vdW-DF-cx predicts that Sc5IrNi4 in P4/mmm, No. 123 (remark: doubtful: it includes the strain energy of another functional's geometry) has a heat of formation of -0.6 eV atom⁻¹.
PET-OMAD-S (machine-learned potential) predicts that Ta3Ir2PdGaAlIn in Pm has a heat of formation of -0.5 eV atom⁻¹.
SevenNet-l3i5 (machine-learned potential) gives BaPd2Al in Pmmn a heat of formation of -0.7 eV atom⁻¹.
Measurements on Ag2GeS3 (Cmc21) find a formation enthalpy of -198 kJ/mol (298 K, EMF). OFR2 gives Ag2GeS3 in Imm2, No. 44 (remark: doubtful: it includes the strain energy of another functional's geometry) a heat of formation of -0.2 eV atom⁻¹.
GGA-PBEsol gives BaPdAlSi2 in I-4m2, No. 119 a heat of formation of -0.6 eV atom⁻¹.
r2SCAN+D4 predicts that CdHg4Se4Te in I-4m2, No. 119 (remark: doubtful: it includes the strain energy of another functional's geometry) has a heat of formation of -0.3 eV atom⁻¹.
WC predicts that Pd6MgIn in Cmmm, No. 65 (remark: doubtful: it includes the strain energy of another functional's geometry) has a heat of formation of -0.5 eV atom⁻¹.
LAK predicts that Mg4HgSeTe4 in Imm2, No. 44 (remark: doubtful: it includes the strain energy of another functional's geometry) has a heat of formation of -0.8 eV atom⁻¹.